4H-SiC, Sc-As pair (Sc_Si–As_Si), 4H phase, S = 1/2 center at the Si h site and Si k site, net charge +1 e, local symmetry close to Cs by r²SCAN on HSE06 geometries => sum of As atomic spin populations 0.00 electrons, sum of C atomic spin populations 0.87 electrons, sum of Sc atomic spin populations 0.10 electrons, sum of Si atomic spin populations 0.03 electrons
zinc-blende GaAs (F-43m), Se on As's site next to a vacancy of Ga, charge -1, spin 1/2, about Cs symmetry by HSE06 (remark: probably depends on the cell's size) => sum of As atomic spin populations 0.85 electrons, sum of Ga atomic spin populations 0.14 electrons, sum of Se atomic spin populations 0.01 electrons